Simulation summary

Ga$_{2}$Ni$_{3}$Y [Cmmm] | r2SCAN meta-GGA | states at the Fermi level 0.72 per eV per atom
La$_{2}$PtRh$_{3}$ [R-3m] | r2SCAN meta-GGA | wavelength (dip in reflectance) 470 nm | reflectance (dip in reflectance) 52 %